[r2SCAN+rVV10 on rev-vdW-DF2 geometries] bare Ni(111) surface, ordered monolayer of C6H6O (R-OH → RO* + ½ H2, R = phenyl), 4.81 molecules per nm², 2 per cell (remark: this kind of calculation missed its lab check; such changes were mostly too negative): change in work function after coating (Δφ) = -1.17 eV